β-alumina (NaAl11O17): calculated and measured properties

C33: calculated: revPBE 244 GPa; PBE0 276 GPa; LAK 278 GPa; rev-vdW-DF2 256 GPa; r2SCANh 282 GPa; r2SCAN0 291 GPa; optB86b-vdW 257 GPa; revPBE+D3 255 GPa; MS2 273 GPa; optB88-vdW 257 GPa; AM05 259 GPa; HSE06+D3 281 GPa; vdW-DF-cx 258 GPa; HSE06 276 GPa | measured: 245 GPa (beta alumina, single crystal, inelastic neutron scattering)
Lattice constant a: calculated: GGA-PBE 5.652 Å; vdW-DF3-opt2 5.625 Å; BLYP 5.682 Å; MS2 5.591 Å; LAK 5.609 Å; r²SCAN 5.592 Å; HSEsol 5.563 Å; RPBE 5.693 Å; GGA-PBEsol 5.611 Å; LDA 5.559 Å; revPBE+D3 5.619 Å; PBE0 5.59 Å; HSE06 5.59 Å; r2SCAN0 5.56 Å | measured: 5.594 Å (β-alumina, Na2O-rich, 6.2-6.8% Na2O)
C11: calculated: vdW-DF-cx 324 GPa; RPBE 298 GPa; r2SCAN0 368 GPa; HSE06 346 GPa; r2SCANh 356 GPa; AM05 322 GPa; PBE+D3 322 GPa; optB88-vdW 324 GPa; HSE06+D3 358 GPa; vdW-DF3-opt2 325 GPa; optB86b-vdW 324 GPa; rVV10 311 GPa; rev-vdW-DF2 322 GPa; PBE0 346 GPa | measured: 351 GPa (beta alumina, single crystal, optical interferometry); 338 GPa (beta alumina, single crystal, inelastic neutron scattering)